DFT results

| compound | symmetry | case | theory | result | measured |
|---|---|---|---|---|---|
| wurtzite zinc selenide | P6_3mc | (10-10) face, 7.0-Å-thick slab | PBE | electron affinity χ 3.90 eV | ZnSe (F-43m): electron affinity = 4.1 eV |
| BeGeAsP | Pm | neutral Be-on-Ge antisite (site 2 of 2), 32-atom cell | PBE | mean outward relaxation of the nearest neighbours around the defect -0.172 Å; displacement d_max of the most displaced host atom 0.224 Å | - |